Computed values

Within r²SCAN+rVV10, a lone Fe adatom on stepped Ru(0001) at the B step (triangular microfacet) (remark: the program warned about an electronic state; the slab's magnetism may be an artefact) is found to have a step-foot site energy referenced to the terrace of -0.650 eV.

Within r²SCAN on HSE06 geometries, the H interstitial adjacent to Hf-site Mg in ordered Hf0.5Zr0.5O2 [Pc, No. 7] (polar orthorhombic phase, Hf and Zr in alternate (001) planes, charge 0, spin 1/2, about C1 symmetry, nucleus: Mg with 7 O at 2.06 to 2.36 Å and 1 H at 2.14 Å, part of the defect, 2.1 Å from the atom with the most spin) (remark: this charge is never the stable one) is found to have a ²⁵Mg nuclear quadrupole coupling constant of 7.29 MHz and a site spin magnetisation (Voronoi-cell integration) of -0.005 electrons.

Within r2SCAN, an As dangling bond (backed by three Ga) with O in place of the As near the interface of HfO2 on GaAs(110) (1.1 Å into the GaAs from interface 2, the lower (110) face of GaAs against HfO2) (remark: one site in one model; a metastable level in HSE06; includes a wider rearrangement of the stack; the carrier is trapped on other atoms nearby; the same calculation in HSE06 missed its lab check) is found to have an E(0/-1) − EV, with EV of GaAs of 0.67 eV.

SiHI2 at Ni-terminated Ni2Si(100) (δ phase, b < a < c axis convention) precovered by 13.4 Si per nm² (1.05 nm² cell) was studied in r²SCAN+rVV10//rev-vdW-DF2 (remark: the same calculation in rev-vdW-DF2 missed its lab check on clean surfaces; the surface itself rearranges; an adsorbed state may be short-lived), where its adsorption energy relative to that on the clean surface (positive = destabilized) equals 1.36 eV.

A missing Al atom adjacent to Al-site Ca in AlN (net spin 1 μB at charge -1 and 2 μB at charge -2, in a metastable form at charge -1) was studied in HSE06 (remark: may be a broken-symmetry spin state; the pair isn't bound at some charges), where its total mass-weighted distortion ΔQ (-1/-2) equals 1.36 amu^½ Å and its maximum ionic displacement between the -1 and -2 charge states equals 0.12 Å.

Ga-site Sn adjacent to O-site C in monoclinic Ga2O3 (charge -1, on the O site with 4 Ga at 1.87 to 2.07 Å and the Ga site with 6 O at 1.94 to 2.07 Å, atom: Sn with 1 C at 2.06 Å and 5 O at 2.06 to 2.21 Å, part of the defect) was studied in HSE06 ΔSCF on r²SCAN geometries (remark: such values missed their lab check, which had only other elements), where its ΔEB(Sn 3d) relative to Sn_Ga (q = +1) equals -1.79 eV.

A C atom (bonded to 5 Ti at 2.04 to 2.10 Å; 2.1 Å from the defect's centre; 1.9 Å into the electrode from the electrode's outer plane) at a Ti vacancy (in the electrode's outer plane) in a stack of amorphous HfO2 film with Ti3AlC(001) top and bottom electrodes was studied in PBEsol ΔSCF on r²SCAN geometries (remark: atoms' shifts narrowly missed their lab check; one small model of the interface; the stack's own moments are left out), where its C 1s core-level shift (CLS) referenced to the same atom in the defect-free cell equals -0.33 eV, its C 1s core-level shift in the initial-state approximation, with respect to the same atom in the absence of the defect equals -0.18 eV and its final-state term of ΔEB(C 1s) relative to the same atom in the defect-free model equals -0.15 eV.

Within r2SCAN, Zn on Al's site next to interstitial Cu in alpha-Al2O3 [R-3c] (in its lowest form at each charge) (remark: not checked against measurements) is found to have a minimum principal component of the elastic dipole tensor for q = 0 (positive = expansive) of 25.5 eV, an intermediate principal elastic dipole component, charge 0 (sign convention: positive = expansive) of 25.5 eV and a maximum eigenvalue of the elastic dipole tensor Pij for q = 0 (positive = expansive) of 26.5 eV.

A Ga atom (bonded to 4 O; 3.47 Å from the defect) at an O vacancy holding one H (charge +1; as H on metal; the missing O was bonded to 3 Ga; nearest metals Ga at 1.8 Å, Ga at 2.0 Å, Ga at 2.5 Å, Ga at 3.4 Å and In at 3.6 Å) in amorphous In-Ga-Zn oxide (In:Ga:Zn = 1:4:1) was studied in HSE06 on r²SCAN geometries (remark: such values missed their lab check; a learned potential made the glass), where its ⁷¹Ga quadrupole coupling constant (C_Q) equals -23.3 MHz.

the aqueous cleavage of the Zn-Te bond of Zn(OH)(H2O)2-TeH (a cluster model of ZnTe) by acid hydrolysis with H3O⁺ (3 further explicit waters, etchant at 1 mol/L, hydrolysis) was studied in LC-ωPBE-D3(BJ)/SMD//B3LYP-D4 (remark: this method missed its lab check; the metal has fewer neighbors than in many solids, so may react far more easily than its film; the metal may hold too few waters; ωB97M-V's barriers on metals are below measured ones), where its Gibbs free energy barrier at 25 °C (largest rise from the reactants or any preceding minimum) equals 43.8 kJ mol⁻¹ and its log10 of the Eyring rate constant per bond (s⁻¹) at 25 °C and 1 M etchant equals 5.1.

Si-site Sn adjacent to O-site F in α-quartz SiO2 (net spin 1 μB at charge 0 and 0 μB at charge -1, in a metastable form at charge 0) was studied in r2SCAN (remark: it has rearranged away from the named sites), where its total mass-weighted distortion ΔQ (0/-1) equals 6.89 amu^½ Å and its maximum ionic displacement between the 0 and -1 charge states equals 0.74 Å.

The reaction Al-O + NH3 → Al-NH2 + H-O of one molecule with one Al-O bond in glassy Al2SiO5 (at one 1.72 Å bond picked for a low transition state and for a low product, with the attacked Al bonded to 4 O, and the leaving O to 2 Al at an angle of 169° to the bond) was studied in r²SCAN+rVV10 (remark: not checked against measurements; a learned potential made the glass; other bonds change too; the search is unsure in glasses with a metal), where its initial-state energy (molecule next to the bond) referenced to the free gas and the bare glass equals -1.80 eV.